First-principles data

formula  symmetry  functional  volume [A^3/atom]
ZnSiPAs  R3m  PET-OMat-S (machine-learned potential)  21.1